First-principles data

Within r²SCAN, intermetallic Mn4FeNi5 [P2/m] (remark: doubtful: it includes the strain energy of another functional's geometry) is found to have an energy of mixing from Mn2Fe3 and Mn2Ni3 in the R-3m structure of -50.58 meV/atom.